{"formula": "α-GeTe", "sg": "R3m", "case": "interstitial Si", "xc": "r²SCAN+rVV10", "remark": "this charge state isn't settled", "distance from the Si atom to its nearest neighbour, Ge (charge +4) [Å]": 2.32, "distance from the Si atom to its nearest neighbour, Te (charge +1) [Å]": 2.48, "distance from the Si atom to its nearest neighbour, Te (charge -1) [Å]": 2.44, "distance from the Si atom to its nearest neighbour, Te (charge -2) [Å]": 2.44}
{"formula": "diamond-cubic Ge", "sg": "Fd-3m", "case": "interstitial Si", "xc": "DD-RSH-CAM", "distance from the Si atom to its nearest neighbour, Ge (charge 0) [Å]": 2.37}